At the GGA-PBEsol level, polar orthorhombic (Pca21) HfO2 with Ce on 6.25% of the cation sites ((111) film at -3% biaxial strain, one quasi-random Hf30Ce2O64 cell, single domain, axis 1 the long one and 3 along the polarization as counted from fluorite) (remark: not checked against measurements) shows an elastic constant C44 of 89 GPa, an elastic constant C55 of 94 GPa and an elastic constant C66 of 134 GPa.
According to r2SCAN+rVV10, the reaction Si-N + HF → Si-F + H-N of one molecule with one Si-N bond in a-SiN:H with 20 at.% H (Si44N62H26 model) (at one 1.86 Å bond picked for a low product, with the attacked Si bonded to 4 N, and the leaving N to 3 Si at angles of 120° and 128° to the bond) (remark: this method missed its lab check on reaction energies; the glass is a bond-switching model) has a Gibbs energy of reaction Δ_rG (25 °C, all partial pressures 1 bar) of -1.40 eV, a Gibbs energy of reaction Δ_rG (400 °C, all partial pressures 1 bar) of -0.79 eV and a Gibbs energy of reaction Δ_rG (900 °C, all partial pressures 1 bar) of 0.00 eV.
According to transition-state theory on optB88-vdW//r2SCAN+rVV10, the reaction [C5H7O2]* + Mo(CO)6 → [C5H7O2]Mo(CO)5* + CO at a full inhibitor layer of acetylacetone (enol) (bound by Hacac → C5H7O2* + ½ H2; 2.7 per nm²) on W (110), bare (1.48 nm² cell, gas at 10 Pa) (remark: not checked against measurements; with estimated vibrations) has a log10 of the net rate per site in s⁻¹ at 150 °C, for this reaction in the absence of competing ones of -19.9, a log10 of the net rate per site in s⁻¹ at 250 °C, for this reaction in the absence of competing ones of -16.6 and a log10 of the net rate per site in s⁻¹ at 350 °C, for this reaction in the absence of competing ones of -14.3.
According to optB88-vdW//rev-vdW-DF2, the dissociation of adsorbed Al(CH3)2Cl into adsorbed Al(CH3)2 and Cl on Mo(111) (remark: the same calculation in rev-vdW-DF2 missed its lab check) has an activation energy from the adsorbed reactant of 0.28 eV and an energy of the activated complex relative to the reactant in the gas phase of -2.86 eV.
According to optB88-vdW//r2SCAN+rVV10, the reaction HfCp(NMe2)3 → C11H22HfN3* + H* (by C-H scission; HfCp(NMe2)3 = (cyclopentadienyl)tris(dimethylamido)hafnium) at a full inhibitor layer of methanethiol (bound by MeSH → CH3S* + ½ H2; 6.3 per nm²) on Ru (0001), bare (1.57 nm² cell) (remark: not checked against measurements; a product has no bond to the surface, and might desorb; the inhibitors move aside, over an unknown barrier) has a reaction energy before product desorption, relative to the separated reactants of 0.73 eV.
At the r2SCAN-D4/SMD//B3LYP-D4 with 12 explicit outer waters level, the aqueous-phase association [Sb(OH)3] + C2H5NO2 ⇌ [Sb(C2H4NO2)(OH)2(H2O)] (ligand, in any protonation state: glycinate) (remark: not checked against measurements, and ωB97M-V/SMD's mean absolute error on binding constants is 1.8 log units; a species may have a lower form) shows a logarithm of the equilibrium constant (log_10 K) at 25 °C of -5.4.
According to LAK + Boltzmann transport with a constant mean free path, Y2Mo3Si4 (space group #14) (r2SCAN structure, axes c < a < b) (remark: the same calculation in r2SCAN missed its lab check) has a Hall carrier concentration n_H at 295 K (from the magnitude of the mean R_H) of 0.376 ×10²² cm⁻³ and a Hall-effect mobility at 295 K per nm of carrier mean free path of 2.89 cm²/Vs.
According to r2SCAN with half a core hole, an O atom (neighbours Zn at 2.07 Å (which has 4 O), In at 2.13 Å (5 O), In at 2.14 Å (5 O), In at 2.14 Å (5 O); 2.26 Å from the defect) at an O vacancy (charge +2; the missing O was bonded to 4 In; nearest metals In at 2.3 Å, In at 2.3 Å, In at 2.3 Å, In at 2.5 Å and In at 3.3 Å) in In-Zn-O in the amorphous phase (In:Zn at. ratio 1:1) (1 eV broadening, energy scale calibrated to ZnO's measured peak) (remark: such values missed their lab check; a learned potential made the glass; the structure isn't a minimum in HSE06; includes a lasting rearrangement of the glass) has an O K-edge absorption threshold (taken at a cross-section of 0.25 Mb) of 531.21 eV, a centre of gravity of the oxygen K-edge X-ray absorption spectrum over 528–548 eV of 538.46 eV, an energy of the 1st of 2 peaks in the oxygen K-edge X-ray absorption spectrum of 534.0 eV and an E_peak (O K-edge XAS, 2nd of 2 peaks) of 540.0 eV.
At the r2SCAN meta-GGA level, a defect pair of the C interstitial and the F interstitial in diamond cubic Si (space group #227) (charge -1, Cs symmetry, local vibrational mode: the 3rd highest of 3 found about its light atoms, mainly a stretch of Si-F) (remark: further local modes may be missing) shows a harm. freq. of 702 cm⁻¹, a harmonic frequency calculated in the 64-atom host supercell with one k-point of 701 cm⁻¹ and a harmonic vibrational frequency with silicon-30 substituted for silicon-28 at a site 1.66 Å from the defect's fluorine atom of 693 cm⁻¹.
According to ωB97M-V/C-PCM//B3LYP-D4, Y–O hydrolysis (cluster: Y(OH)F(H2O)-OY(OH)2(H2O), model for: Y2O3, reagent and solvent: water) (3 further explicit waters, in pure water, hydrolysis) (remark: this method missed its lab check; includes the metal's uptake of water; the metal may hold too few waters; forms with a further bridge, which can be much lower, were left out) has a Gibbs energy change ΔG for forming the prereaction complex from the separated reactants at 25 °C of -125.9 kJ/mol, a relative Gibbs free energy of the Y–O cleavage TS at 25 °C (separated reactants = 0) of -59.5 kJ/mol and a relative Gibbs energy of the post-reaction complex (25 °C, separated reactants as zero) of -58.6 kJ/mol.
At the r2SCAN meta-GGA level, a Zn atom (bonded to 4 O; 2.54 Å from the defect) at interstitial H (charge -1; as a hydroxyl; nearest metals In at 2.3 Å, Zn at 2.5 Å, In at 2.6 Å, Zn at 2.8 Å and In at 2.9 Å) in amorphous In-Ga-Zn oxide (In:Ga:Zn = 4:2:3) (remark: such values missed their lab check; a learned potential made the glass; metals trap two of the electrons, and in HSE06 such forms are almost never as stable as charge +1; includes a lasting rearrangement of the glass) shows a ⁶⁷Zn C_Q of 13.9 MHz and an electric field gradient asymmetry parameter of 0.42.
At the transition-state theory on HSE06-D3(BJ)//r2SCAN+rVV10 level, the reaction HfCl4 → HfCl3* + Cl* at a full inhibitor layer of butanethiol (bound by BuSH + OH* → C4H9S* + H2O; 5.6 per nm²), less one molecule per cell, on Cu2O(100) with bridging OH at an areal density of 5.6/nm², standing in for copper's native oxide (1.43 nm² cell, gas at 10 Pa) (remark: not checked against measurements; from a constrained structure, not a true saddle; the top may be a constrained point on the way into the layer; with estimated vibrations) shows a log10 of the forward rate constant from the adsorbed state (s⁻¹) at 250 °C of 4.8.
According to r2SCAN-D4//ωB97X-D3(BJ), the gas-phase dissociation Mo(NtBu)2Cl → Mo(NtBu)Cl + NtBu (remark: not checked against measurements) has an energy required to break the bond at T = 0 K of 4.41 eV.
At the r2SCAN+rVV10 level, the etch step (*O)3SiF + COF2(g) → (*O)2SiF2 + *OCOF (COF2 breaking the Si-O back bond) on a-SiO2 (4.1 OH/nm²) (at the Si that starts bonded to F at 1.58, O at 1.60, O at 1.61 and O at 1.63 Å, whose 1.63 Å bond breaks, 1.45 nm² cell) (remark: one patch of a glass that a learned potential made; one site of one small amorphous model; the reference surface relaxed to a lower form; the surface is metastable, as it has a lower form; charges from the smooth valence density) shows a transition-state Bader charge q of the reacting oxygen atom of -1.41 e, a transition-state Bader charge q of the reacting silicon atom of 3.28 e, a transition-state Bader charge q of the reacting carbon atom of 2.24 e and a transition-state Bader charge q of the reacting fluorine atom of -0.67 e.
At the PBEsol + defect scattering theory level, substitutional F (F_Si) in the off-centre configuration in ZrSi2 (space group #63) (the 4c Si site whose nearest neighbor is Si at 2.60 Å) (remark: not checked against measurements) shows a direction-averaged residual resistivity per atomic percent in the dilute limit of 34.5 μΩ cm per at.%.
According to HSE06 ΔSCF on r2SCAN geometries, the O atom (of those within 4 Å) whose 1s level changes most at an O vacancy (charge +2) in Ga-Zn-O in the amorphous phase (Ga:Zn at. ratio 1:1) (remark: not checked against measurements; a learned potential made the glass; without the cell's charged background, about 0.2 eV higher per unit of positive charge; some sites include a lasting rearrangement of the glass) has a mean O 1s core-level binding-energy shift over 8 sites (relative to the O mean in the defect-free film) of 0.64 eV, an E_b(O 1s, lowest of 8 sites) − E_b(O 1s, defect-free film mean) of -1.06 eV and an E_b(O 1s, highest of 8 sites) − E_b(O 1s, defect-free film mean) of 1.43 eV.
At the r2SCAN+rVV10 level, SiH2 adsorbed on the bare (111) facet of Rh (coverage 1.01 per nm², intact) (remark: partly dissociated, with a bond stretched by over 18%; at best metastable, as a reacted form is lower in r2SCAN+rVV10) shows a net QTAIM charge of the adsorbate of 0.65 e and an adsorption-induced work function change of -0.12 eV.
According to r2SCAN+rVV10, a Mo atom (bonded to 2 O and 2 Cl, and to 2 O of the surface) of intact adsorbed MoO2Cl2 on bare monoclinic ZrO2(-111) (coverage 0.75 per nm²) (remark: at best metastable, as a reacted form is lower) has a height z (z = 0 at the top heavy atom of the adsorbate-free surface) of 1.3 Å.
According to r2SCAN+rVV10, the clean Pt(110) surface after uptake of 6.9 Cl atoms/nm² (0.87 nm² cell) (remark: its electronic state is in doubt; r2SCAN+rVV10's magnetism here may be an artefact) has an avg. Bader partial charge, added Cl on 2 Pt of -0.30 e and a mean length of the Cl-Pt bonds formed by added Cl with Pt coordination number 2 of 2.414 Å.
According to ωB97X-D3(BJ), the gas-phase ligand exchange Ru(EtCp)(dmpd) + AlH3 → RuH(EtCp) + AlH2(dmpd) (dmpd: 2,4-dimethylpentadienyl) has a d(Ru-C) for the reacting bond of reactant 1 of 2.13 Å, a Mayer bond order of the first reactant's reacting ruthenium–carbon bond of 2.96, a Hirshfeld atomic charge on ruthenium in reactant 1 of 0.34 e, a length of the aluminum–hydrogen bond that reacts in the second reactant of 1.59 Å, a Mayer bond order in reactant 2 of the Al–H bond involved in the reaction of 0.95 and a Hirshfeld partial charge on the Al atom of the second reactant of 0.49 e.
At the HSE06 (partly with r2SCAN force constants) + T-matrix and Boltzmann transport level, a Nb-for-C substitution in 4H-SiC (space group #186) (4H polytype, quasi-cubic (k) C site, charge +1, Nb relaxed off the site, no free-carrier scattering, 1e20 defects/cm³, averaged over directions) (remark: the same calculation in r2SCAN missed its lab check on dopants that give free carriers; the defect's scattering is probably a little low; from a small supercell, whose images affect the defect strongly) shows a lattice thermal conductivity at 300 K with a boundary scattering length of 20 nm of 20.6 W m⁻¹ K⁻¹, a lattice thermal conductivity at 300 K with a boundary scattering length of 100 nm of 36.6 W m⁻¹ K⁻¹ and a lattice thermal conductivity at 300 K with a boundary scattering length of 1000 nm of 58.4 W m⁻¹ K⁻¹.
At the rev-vdW-DF2 level, the reaction CH3CH(CH)NC(CH3)N* → CH3CH(C)NC(CH3)N* + H* on Co(0001) shows a C-H separation at the saddle point for the dissociating bond of 1.69 Å, a TS imaginary mode frequency with a frozen slab (absolute value) of 728 cm⁻¹, a net charge on the adsorbate at the saddle point (Bader partitioning) of -1.42 e and a ZPE difference between transition state and initial state of -0.13 eV.
At the ωB97M-V//ωB97X-D3(BJ) level, dissociative ionization of gaseous MoSCl3 into MoSCl2 + Cl⁺ + 2 e⁻ by electron impact (remark: not checked against measurements) shows a thermochemical threshold at 0 K of 16.26 eV.
At the rev-vdW-DF2 level, one sulfur atom incorporated on the aluminum sublattice of CoAl at 2.1 Å below the Al/Co-terminated (110) face (remark: this method missed its lab check on pure metals) shows an incorporation energy of S in place of Al (vs. gaseous H2S less H2 for S, crystalline Al for the removed atom) of 1.36 eV and a solute segregation energy (zero at the corresponding site 4.1 Å deep, negative where this site is more stable) of -0.80 eV.
At the DD-RSH-CAM level, As on Hf's site in HfSiO4 (space group I41/amd) shows a nearest-neighbour As–O distance, charge state +1 of 1.83 Å, a displacement of As from the lattice site in charge state +1 of 0.44 Å, a nearest-neighbour As–O distance, charge state 0 of 1.86 Å, a displacement of As from the lattice site in charge state 0 of 0.41 Å, a nearest-neighbour As–O distance, charge state -1 of 2.12 Å and a displacement of As from the lattice site in charge state -1 of 0.04 Å.
According to PBEsol on rescaled r2SCAN geometries, a suspended 0.46 nm diameter [110]-oriented nanowire of CoSi2 (space group #225) (5 atoms per repeat, as Co2Si3) (remark: not checked against measurements) has a per-atom excess energy E_exc vs. bulk (0 K, extra atoms vs. Co metal) of 1.561 eV per atom and a surface energy per nominal area at 0 K (excess atoms referenced to Co metal) of 2.30 J/m^2.
At the rev-vdW-DF2 level, Al–amidinate cleavage on Al/Sc-terminated Al3Sc(111) (Al(CH3CH(CH2)CH3)2(Me-amd)* → Al(CH3CH(CH2)CH3)2* + Me-amd*) (Me-amd: N,N'-dimethylacetamidinate) (remark: this method puts whole depositions too far uphill) shows a reaction energy with each species adsorbed separately of -0.39 eV.
At the r2SCAN + one-dimensional multiphonon theory with HSE06 coupling level, a P-for-O substitution in α-Al2O3 (space group #167) (net spin 0 μB at charge +3 and 1 μB at charge +2, in a metastable form at charge +3) (remark: it has rearranged away from the named sites; one charge is never the lowest (negative U); the repulsion is overstated; such values missed their lab check badly, and real capture can be far faster) shows a direct multiphonon hole capture cross-section at 300 K, charge state +2 of 1.6e-20 cm².
According to PBE0-D3(BJ)//ωB97X-D3(BJ), the gas-phase dissociative ionization e⁻ + CF3CH=CHCF3 → CF3CHCH⁺ + CF3 + 2 e⁻ (parent molecule: (E)-1,1,1,4,4,4-hexafluoro-2-butene) has a thermochemical threshold at 0 K of 13.80 eV.
At the LC-ωPBE level, a near-interface N dangling bond with three Ga back bonds for SiO2 on polar-oriented GaN (1.0 Å into the GaN from interface 2, the N face, (000-1), of GaN against SiO2, total charge 0, reaction: N• + H2 → N-H + H) (remark: one path at one site in one model; the reactants have a lower arrangement; the products have a lower arrangement; not checked against measurements) shows a reaction energy ΔE_r (E_FS − E_IS) of -0.72 eV.
According to RPBE + defect scattering theory, the N interstitial in Al5Mo (space group #167) (remark: not checked against measurements) has a direction-averaged residual resistivity per atomic percent in the dilute limit of 21.7 μΩ cm per at.%.
According to r2SCAN meta-GGA, Pca2₁ ZrO2 with 3.12% Ba on cation sites, compensated by vacancies on 1.56% of O sites ((001) film at -1% biaxial strain, one quasi-random Zr31BaO63 cell, uniform polarization reversal with oxygen crossing the cation planes, through Pbcm) (remark: the same calculation in r2SCAN+rVV10 missed its lab check; real films switch at far lower fields) has an intrinsic coercive field from the maximum slope of the switching path, forward of 16.7 MV/cm and a backward intrinsic coercive field (maximum-slope estimate from the switching path) of 15.3 MV/cm.